[GGA-PBEsol] N on O's site in a stack of amorphous HfO2 between TiN(001) electrodes with 5.2 more O per nm², 2.1 Å from the electrode's outer plane at interface 1, at a site bonded to 1 Hf + 1 Ti, 8.6×10¹³ per cm² (remark: one site in one model; not checked against measurements): formation energy at the electrode's Fermi level (against N2 molecules and O2 molecules) = 4.07 eV
[GGA-PBEsol] O site occupied by Cl in a stack of amorphous HfO2 between two TaN(001) contacts with an extra 4.8 O per nm², 2.0 Å from the electrode's outer plane at interface 1, at a site bonded to 2 Hf + 1 Ta, 8.0×10¹³ per cm² (remark: one site in one model; includes a wider rearrangement of the stack; not checked against measurements): formation energy at the electrode's Fermi level (against Cl2 molecules and O2 molecules) = 3.20 eV
[r2SCAN meta-GGA] Ti substituting for Zr in a TiN(001)/monoclinic ZrO2(010)/TiN(001) stack, 2.0 Å from the electrode's outer plane at interface 1, at a site bonded to 1 N + 6 O, 9.2×10¹³ per cm² (remark: one site in one model; not checked against measurements): formation energy at the electrode's Fermi level (against hcp Ti and hcp Zr) = 1.37 eV
[GGA-PBEsol] Cl_O in orthorhombic Hf0.5Zr0.5O2 between TiN(111) electrodes with 5.6 extra O per nm², 1.6 Å from the electrode's outer plane at interface 2, at a site bonded to 3 Ti + 1 Zr, 6.3×10¹³ per cm² (remark: one site in one model; not checked against measurements): formation energy at the electrode's Fermi level (against Cl2 molecules and O2 molecules) = 3.80 eV
[LAK] interstitial H in a stack of monoclinic HfO2(010) between W(110) electrodes with 5.6 more O per nm², 10.4 Å from the electrode's outer plane at interface 1, in the monoclinic HfO2, 9.4×10¹³ per cm² (remark: one site in one model; only one void was searched; not checked against measurements): formation energy at the electrode's Fermi level (against H2 molecules) = 1.53 eV
[LAK] Ti substituting for Hf in a stack of amorphous HfO2 sandwiched between Ti3AlC(001) electrodes, 2.2 Å from the electrode's outer plane at interface 1, at a site bonded to 1 Al + 5 O, 7.2×10¹³ per cm² (remark: one site in one model; includes a wider rearrangement of the stack; far spins add noise; not checked against measurements): formation energy at the electrode's Fermi level (against hcp Ti and hcp Hf) = 0.59 eV